Calculated properties

compound & space group & theory & result \\
\hline
monoclinic Mg3 O16 V8 Zn1 & C2, monoclinic & r2SCAN+U & average second-order on-site IFC of Mg atoms 196 N/m; average second-order on-site IFC of Zn atoms 168 N/m; average second-order on-site IFC of V atoms 309 N/m; average second-order on-site IFC of O atoms 220 N/m \\
K2Ag4S3 & C2/m & DFT (r2SCAN) & average second-order on-site IFC of K atoms 31 N/m; average second-order on-site IFC of Ag atoms 52 N/m; average second-order on-site IFC of S atoms 78 N/m \\
rhombohedral Ba1 Mg2 O8 P2 & R$\bar{3}$, rhombohedral & DFT (r2SCAN) & average second-order on-site IFC of Ba atoms 72 N/m; average second-order on-site IFC of Mg atoms 188 N/m; average second-order on-site IFC of P atoms 1016 N/m; average second-order on-site IFC of O atoms 338 N/m \\
monoclinic As2 B1 Cs3 & C2/c, monoclinic & r2SCAN+rVV10 & average second-order on-site IFC of Cs atoms 27 N/m; average second-order on-site IFC of B atoms 246 N/m; average second-order on-site IFC of As atoms 138 N/m \\
Ca4Te2SeS & P2/m & r2SCAN+rVV10 & average second-order on-site IFC of Ca atoms 74 N/m; average second-order on-site IFC of Te atoms 88 N/m; average second-order on-site IFC of Se atoms 81 N/m; average second-order on-site IFC of S atoms 69 N/m \\
monoclinic Ba1 O13 S4 & C2/c, monoclinic & DFT (r2SCAN) & average second-order on-site IFC of Ba atoms 83 N/m; average second-order on-site IFC of S atoms 1245 N/m; average second-order on-site IFC of O atoms 399 N/m \\
rhombohedral Pt1 Te1 & R$\bar{3}$m, rhombohedral & r2SCAN+rVV10 & average second-order on-site IFC of Pt atoms 190 N/m; average second-order on-site IFC of Te atoms 140 N/m \\
hexagonal Cl3 K1 Ni1 & P6$_{3}$cm, hexagonal & r2SCAN+U & average second-order on-site IFC of K atoms 16 N/m; average second-order on-site IFC of Ni atoms 119 N/m; average second-order on-site IFC of Cl atoms 67 N/m \\